First-principles data

KTlCl2 (R-3m, No. 166) was studied in DFT (r2SCAN), where its lattice parameter a equals 4.485 Å and its c equals 22.24 Å.
Within DFT (PBEsol), Pd8AuIn2 (Immm, No. 71) is found to have a density of states within about 0.4 eV of the Fermi energy of 0.669 states/eV per atom.
Within DFT (r2SCAN), NbMo3W2CN5 (Pm) is found to have a volume per atom of 10.3 Å³ per atom.
Within GAM, the K2TeBr4I2 (001) surface (C2/m, No. 12) (slab thickness = 6.4 Å) is found to have an ionization potential (IP) of 5.89 eV.